Q: What does r2SCAN+rVV10 give for the (111) double perovskite AgTlCs2Cl6 surface?
A: The specific surface energy is 0.3 J m⁻².

Task: estimate the r²SCAN result for the (11-21) Tm2BaO4 surface (P-6).
Answer: specific surface energy 1.1 J m⁻²

Q: What does r2SCAN+rVV10 give for the (100) GaIn13MnMgLiAs16 surface (P1)?
A: The specific surface energy is 0.7 J m⁻².

Q: What does r²SCAN give for the (0001) Zr2SrN3 surface (P6_3mc)?
A: The specific surface energy is 1.4 J m⁻².

Task: estimate the r²SCAN result for the (0001) LuRbO2 surface (P6_3/mmc) (remark: may be polar).
Answer: specific surface energy 2.0 J m⁻²

Q: What does r2SCAN+rVV10 give for the (101) surface of LiCuAl2Te4 (I-4)?
A: The specific surface energy is 0.5 J m⁻².

Q: What does r²SCAN give for the (30-31) CaCu5-type Co5Y surface?
A: The specific surface energy is 2.0 J m⁻².

Q: What does r²SCAN give for the (103) Tc2V2Ti surface (P4/mmm)?
A: The specific surface energy is 3.1 J m⁻².

Q: What does r²SCAN give for the (201) surface of ScTi3N4 (Cmmm)?
A: The specific surface energy is 1.5 J m⁻².

Q: What does r²SCAN give for the (130) surface of MgNiGe2O6 (C2/c)?
A: The specific surface energy is 1.1 J m⁻².

Task: estimate the r²SCAN result for the (021) AlZr3Ge2Si3 surface (Cmcm).
Answer: specific surface energy 1.5 J m⁻²

Task: estimate the r²SCAN result for the (01-13) Zr2CaN3 surface (P-3m1).
Answer: specific surface energy 1.5 J m⁻²

Q: What does r2SCAN+rVV10 give for the (110) surface of PdPtS2 (P42/m)?
A: The specific surface energy is 1.3 J m⁻².

Q: What does r²SCAN give for the (10-13) BaLiP surface (P6_3/mmc)?
A: The specific surface energy is 0.7 J m⁻².

Task: estimate the r²SCAN result for the (111) IrVZr surface (Amm2).
Answer: specific surface energy 2.6 J m⁻²

Q: What does r²SCAN give for the (001) V4RbO10 surface (C2/m)?
A: The specific surface energy is 0.2 J m⁻².

Q: What does r²SCAN give for the (10-11) Ti7Sr8SiO24 surface (R-3)?
A: The specific surface energy is 1.2 J m⁻².

Task: estimate the r²SCAN result for the (310) surface of Ca12Al14O33 (I-4) (remark: perhaps lowered by a distortion).
Answer: specific surface energy 1.2 J m⁻²

Q: What does r²SCAN give for the (21-31) Zn3Ni2La surface (P6/mmm) (spin polarization neglected)?
A: The specific surface energy is 1.3 J m⁻².

Q: What does r²SCAN give for the (110) HfBaNaSbO6 surface (P4/nmm) (remark: may be polar)?
A: The specific surface energy is 1.3 J m⁻².

Task: estimate the r²SCAN result for the (10-11) Nb14InLi13O28 surface (P-3) (remark: perhaps lowered by a distortion).
Answer: specific surface energy 1.5 J m⁻²

Q: What does r²SCAN give for the (0001) Ga2Ti3N2 surface (P-3m1)?
A: The specific surface energy is 1.3 J m⁻².

Task: estimate the r²SCAN result for the (110) Ni10MoB3 surface (Fm-3m) (spin polarization neglected).
Answer: specific surface energy 2.5 J m⁻²

Q: What does DFT-LDA give for the (011) Ni2GeSi surface (Pmn2_1) (spin polarization neglected)?
A: The specific surface energy is 1.9 J m⁻².

Q: What does r²SCAN give for the (211) SnRu2Ta2Te surface (I-42d) (remark: may be polar)?
A: The specific surface energy is 2.1 J m⁻².

Q: What does r²SCAN give for the (0001) Ti3Ac4O12 surface (R-3)?
A: The specific surface energy is 0.9 J m⁻².

Q: What does r²SCAN give for the (012) TaTi3O3N surface (Pmm2)?
A: The specific surface energy is 2.1 J m⁻².

Task: estimate the r²SCAN result for the (0001) Ti4Sc2Ba6O17 surface (P6_3/mmc).
Answer: specific surface energy 0.8 J m⁻²

Q: What does r2SCAN+rVV10 give for the (0001) surface of CsPa3O2N4 (P-3m1) (remark: may be polar)?
A: The specific surface energy is 1.3 J m⁻².

Q: What does r²SCAN give for the (001) Al7Ga8Cu16LaTe32 surface (P-4)?
A: The specific surface energy is 0.5 J m⁻².

Q: What does r²SCAN give for the (10-11) InSc4N3 surface (P6_3/mmc)?
A: The specific surface energy is 1.6 J m⁻².

Task: estimate the r2SCAN+rVV10 result for the (021) surface of KV3Te3 (P-1).
Answer: specific surface energy 0.3 J m⁻²